Calculated properties

We ran LAK on r2SCAN geometries on an O atom (bonded to 2 In and 2 Zn; 3.25 Å from the defect) at an O vacancy (charge 0; the missing O was bonded to 1 In, 1 Ga and 1 Zn; nearest metals Zn at 1.7 Å, Ga at 1.7 Å, In at 2.5 Å, Ga at 2.6 Å and In at 2.9 Å) in amorphous InGaZnO₄ (a-InGaZnO₄) (remark: such values missed their lab check; a learned potential made the glass; includes a lasting rearrangement of the glass) and found that its quadrupole coupling C_Q of ¹⁷O is 1.32 MHz.